{"compound": "Mn3Ir", "space_group": "P63/mmc", "system": "(0001) surface, 6.0 Å film", "method": "PBEsol", "remark": "doubtful", "nearest-neighbor distance averaged over all atoms [Å]": 2.406, "z_max − z_min of the slab's atomic positions [Å]": 3.930, "shortest interatomic distance [Å]": 2.376}
{"compound": "monoclinic NbWS₄", "space_group": "C2/m, no. 12", "method": "PBE+D3(BJ)", "remark": "doubtful", "DOS near EF (about ±0.4 eV) [states/eV per atom]": 0.427}
{"compound": "tetragonal MgHgSe₂", "space_group": "P4̄m2, no. 115", "method": "PBE+D3(BJ)", "calculated largest energy gap near the Fermi level [eV]": 0.550, "calculated gap between the highest occupied and lowest unoccupied levels [eV]": 0.550}
{"compound": "Suzuki phase Na₆CdCl₈", "system": "neutral sodium vacancy, 30-atom cell", "method": "PBE", "largest atomic spin magnetic moment [Bohr magnetons]": 0.091}
{"compound": "Ag2CoSn", "space_group": "F-43m", "system": "(110) surface, 9.0 Å film", "method": "PBEsol", "DOS near EF (about ±0.2 eV) [states/eV per atom]": 1.032, "spin polarization near the Fermi level [%]": -53.30, "largest atomic spin magnetic moment [Bohr magnetons]": 1.119}
{"compound": "monoclinic NaAgN₂O₄", "space_group": "Cm, no. 8", "method": "PBE", "average high-frequency dielectric constant": 2.871, "long-wavelength refractive index n∞ averaged over polarisation directions": 1.694}
{"compound": "monoclinic BeHg₂Zn(001) surface", "space_group": "P2₁, no. 4", "system": "12.6 Å film", "method": "PBE+D3(BJ)", "DOS near EF (about ±0.2 eV) [states/eV per atom]": 0.319}
{"compound": "rhombohedral AlBNSb(112̄0) surface", "space_group": "R3m, no. 160", "system": "5.1 Å film", "method": "LDA", "DOS near EF (about ±0.2 eV) [states/eV per atom]": 0.233}
{"compound": "tetragonal MgCd₂ZnSe₄", "space_group": "I4̄, no. 82", "method": "PBEsol", "calculated VBM–CBM gap [eV]": 1.13}
{"compound": "trigonal WSSe", "space_group": "P3̄m1, no. 164", "system": "free-standing 2D crystal, 1 layer", "method": "r²SCAN", "remark": "doubtful", "E_vac − E_VBM [eV]": 5.24}
{"compound": "indium monotelluride", "system": "substitutional lead on the indium site in a sheet, 25% Pb", "method": "PBEsol", "calculated largest energy gap near the Fermi level [eV]": 0.512, "calculated gap between the highest occupied and lowest unoccupied levels [eV]": 0.000}
{"compound": "FeB-type titanium monoboride", "system": "substitutional hafnium on the titanium site, 1 in 16", "method": "PBEsol", "DOS near EF (about ±0.4 eV) [states/eV per atom]": 0.533}